Computed values

[r²SCAN] PdPt₇Bi₂Sb₂ (I4/mmm, no. 139): computed E_g = 0.00 eV
[r²SCAN] Pd₄Cu₃Al₂ (P3̄m1, no. 164): 11 component of the elastic stiffness tensor in Voigt notation = 283 GPa, 12 component of the elastic stiffness tensor in Voigt notation = 138 GPa, 13 component of the elastic stiffness tensor in Voigt notation = 102 GPa, 33 component of the elastic stiffness tensor in Voigt notation = 299 GPa, 44 component of the elastic stiffness tensor in Voigt notation = 54.6 GPa, 14 component of the elastic stiffness tensor in Voigt notation = -35.0 GPa
[r2SCAN+U shifted to the HSE06 gap] FePO4 (Pbca): index of refraction along a at a wavelength of 589 nm = 1.67, refractive index at 589 nm for light polarized along b = 1.68, c-axis refractive index at 589 nm = 1.66; vs lab value: FePO4 (heterosite, Pnma): refractive index = 1.89 (at 589 nm, middle principal value, natural mineral, may contain Mn); FePO4 (phase not stated): refractive index = 1.77 (at 589 nm, greatest principal value)
[r²SCAN] Mg₂Ni₃In₂ (R3̄m, no. 166): orbital-resolved DOS at E_F for Ni 3d (eV⁻¹ per Ni atom) = 0.39, orbital-resolved DOS at E_F for In 5s (eV⁻¹ per In atom) = 0.043, orbital-resolved DOS at E_F for In 5p (eV⁻¹ per In atom) = 0.32
[r2SCAN+U] ZrTaVO₆ (P4₂nm, no. 102): EFG V_zz (Zr) = 6.91 ×10²¹ V/m², η_Q(Zr) = 0.04, size of the Zr NMR quadrupolar coupling C_Q = 29.4 MHz, highest Zr NQR frequency = 8.82 MHz, EFG V_zz (Ta) = 13.8 ×10²¹ V/m², η_Q(Ta) = 0.84
[r²SCAN] LaYIrPd (F4̄3m, no. 216), 193Ir Mössbauer spectrum: chemical isomer shift of Ir relative to iridium metal = 2.18 mm/s, quadrupole splitting (QS) at the Ir site = 0.00 mm/s
[r²SCAN] LuCo₅P₃ (Pnma, no. 62): occupation n_5d per Lu atom = 2.6, occupation n_4f per Lu atom = 14, centre of gravity of the occupied Lu 4f states with respect to the Fermi energy = -4.58 eV, occupation n_3d per Co atom = 7.9, centre of gravity of the occupied Co 3d states with respect to the Fermi energy = -2.22 eV, occupation n_3p per P atom = 3.7
[r²SCAN] HgIrF₆ (R3̄, no. 148): electron effective mass m* = 33.00 m_e
[r2SCAN shifted to the HSE06 gap] Tl2Ag3(PO4)3 (C2/c): computed absorption onset energy minus bandgap = 0.94 eV, direct-transition absorption onset at α = 10 × 10⁴ cm⁻¹ = 5.05 eV, 589 nm absorption coefficient due to k-conserving transitions = 0.00 per μm, ideal solar cell efficiency η (thickness L = 0.5 μm, direct absorption) = 6.3 %
[r²SCAN] Sr₂Pt₅Cu₅ (Pmmm, no. 47): bulk modulus B = 139 GPa
[r²SCAN] V₃MoMn₄ (Pmmm, no. 47): saturation magnetisation μ_0M_s = 0.20 T, spin polarization ratio at the Fermi level = 12 %
[r²SCAN] SrCa₃Rh (Pm, no. 6): 46 component of the elastic stiffness tensor in Voigt notation = -2.4 GPa
[r²SCAN] SnP4 (P21/c): plasma frequency = 1.38 eV, RMS Fermi velocity = 2.90 ×10⁵ m/s, ρλ = 87.4 ×10⁻¹⁶ Ω m², lowest free-carrier plasma energy = 1.01 eV, highest plasma frequency ω_p in any direction = 1.67 eV, electrical resistivity times electron mean free path (ρ·λ) for transport along the best axis = 68.6 ×10⁻¹⁶ Ω m²
[r2SCAN+U] Bi₃Cu₂Sb₃O₁₄ (C2/m, no. 12): occupation n_5s per Sb atom = 0.7, centre of gravity of the occupied Sb 5s states with respect to the top of the valence band = -8.68 eV, occupation n_5p per Sb atom = 1.1, centre of gravity of the occupied Sb 5p states with respect to the top of the valence band = -5.34 eV, occupation n_2p per O atom = 5.1, centre of gravity of the occupied O 2p states with respect to the top of the valence band = -3.03 eV
[r2SCAN shifted to the HSE06 gap + spin-orbit coupling] CaPbGa4O8 (Imm2): direct-transition absorption onset at α = 1 × 10⁴ cm⁻¹ = 4.46 eV, computed absorption onset energy minus bandgap = 0.04 eV, direct-transition absorption onset at α = 10 × 10⁴ cm⁻¹ = 4.57 eV, 589 nm absorption coefficient due to k-conserving transitions = 0.00 per μm, ideal solar cell efficiency η (thickness L = 0.5 μm, direct absorption) = 0.0 %
[r²SCAN] CaCuScSe₃ (P2₁/m, no. 11): valence-band separation E_v1 − E_v2 = 0.27 eV
[r²SCAN] NiSc₂SnO₆ (R3, no. 146), 119Sn Mössbauer spectrum: chemical isomer shift of tin relative to SnO₂ or CaSnO₃ = 0.22 mm/s, quadrupole splitting (QS) at the Sn site = -0.19 mm/s, EFG V_zz (Sn) = 2.26 ×10²¹ V/m², η_Q(Sn) = 0.00
[r²SCAN] ZnTiNb₂O₈ (P2, no. 3): E_above_hull = 23 meV per atom, atomisation energy per atom = 6.28 eV atom⁻¹, density ρ = 5.35 g/cm³
[r²SCAN] Ni5AuAl6 (Cmmm): imaginary part of the dielectric constant due to interband transitions at 0.5 eV = 18, imaginary part of the dielectric constant due to interband transitions at 0.75 eV = 4.5, imaginary part of the dielectric constant due to interband transitions at 1 eV = 2.4, imaginary part of the dielectric constant due to interband transitions at 1.25 eV = 2.0, imaginary part of the dielectric constant due to interband transitions at 1.5 eV = 3.9, imaginary part of the dielectric constant due to interband transitions at 2 eV = 9.9
[r2SCAN+U] G-Ce₂Si₂O₇: E_f = -3.56 eV atom⁻¹
[r²SCAN] RhIrCu (P4/nmm, no. 129): density of states at the Fermi energy including spin-orbit interaction = 0.84 per eV per atom, cohesive energy with SOC = 5.18 eV atom⁻¹
[r²SCAN] CsPuIrO₆ (C2/m, no. 12): closest Ir–O contact distance = 1.88 Å, closest Pu–O contact distance = 1.97 Å, closest Cs–O contact distance = 3.26 Å
[r2SCAN+rVV10] Tl₂PbNb₂O₇ (C2/m, no. 12): electron effective mass m* = 0.73 m_e
[r2SCAN+rVV10] C₁₆H₄₀CuN₁₄ (I4/m, no. 87): net magnetization = 0.01 μB/atom